Calculated properties

Formula  Symmetry  Theory  Calculated band gap Eg [eV]  experiment
AlZnNO  Pmc2₁  HSE06  3.44  -
SnRh₃Sr₂  R3̄m  PBEsol  0.00  -
In₃BaSb  I4mm  HSE06  0.00  -
stannite-type ZnCu₂SiTe₄  -  r2SCAN  0.50  band gap 1.47 eV (stannite, 300 K, direct)